Task: estimate the transition-state theory on rev-vdW-DF2//r2SCAN+rVV10 (no better than guessing on published processes) result for the initial uptake of MoO2Cl2 after the inhibitor (dimethylamino)trimethylsilane (100 Pa; a full layer wherever it stays) on bare TiN(100) vs. amorphous HfO2 (6.7 OH nm⁻²) (precursor at 10 Pa) (remark: this method missed its lab check on sticking probabilities; first steps on ideal surfaces, not a film's selectivity; one patch of a glass that a learned potential made; this approach missed its lab check on selectivity).
Answer: log₁₀(r(TiN(100))/r(HfO2)), T = 250 °C 5.0